Calculated properties

Within r²SCAN+D4, AgAl2Se4 [P-42m] is found to have a volume of 25.0 Å³/atom. Within r2SCAN meta-GGA, Sc5Tl3 [P4/mmm] is found to have a density of states within about 0.2 eV of the Fermi level of 1.152 states/eV per atom. Within MS-PBEl, ErV2 [P6/mmm] is found to have a formation energy of 0.40 eV/atom. Within r2SCAN meta-GGA, Co3AsO8 [R-3m] is found to have a magnetic moment of 0.17 μB/atom.